Simulation summary

Formula	Space group	Theory	Result
tetragonal Sr<sub>4</sub>As<sub>2</sub>O	I4/mmm, no. 139	HSE06	calculated lowest direct bandgap 1.91 eV; D<sub>calc</sub> 4.47 g/cm^3; E<sub>compound</sub> − E<sub>competing</sub> phases -39 meV atom⁻¹
Be7Se4S3	R3	HSEsol	enthalpy of formation -1.1 eV/atom
monoclinic Ir<sub>2</sub>SbAsTe<sub>2</sub>	P2<sub>1</sub>, no. 4	r²SCAN	E<sub>compound</sub> − E<sub>competing</sub> phases 25 meV atom⁻¹
tetragonal Si<sub>3</sub>O<sub>4</sub>F<sub>4</sub>	I-42d, no. 122	r²SCAN	volume per atom 48 A^3/atom